- gas-phase dissociative electron attachment e⁻ + Mo(OMe)3 → Mo(OMe)2 + OCH3⁻: ωB97M-V//ωB97X-D3(BJ) (remark: not checked against measurements; a ground state's spin is unsure) thermochemical onset at 0 K 2.36 eV
- gas-phase dissociative electron attachment e⁻ + SiH3(OPh) → SiH3 + OPh⁻: ωB97M-V//ωB97X-D3(BJ) (remark: not checked against measurements) thermochemical onset at 0 K 1.76 eV